Calculated properties

When Ta2AsP (Amm2) is calculated with DFT (PBEsol), the crystallographic density Dx is 11.99 g/cm3, the mean distance to the closest neighbouring atom is 2.534 Å, the a is 6.841 Å, the lattice parameter b is 9.914 Å, the cell parameter along the c axis is 5.733 Å and the average distance between As and its 6 nearest neighbours is 2.598 Å.
When the point defect I(Se) in ZrSSe (P-6m2) (on 1 of 8 sublattice sites) is calculated with DFT-LDA, the electronic density of states near the Fermi level (within about 0.4 eV) is 0.342 states/eV per atom.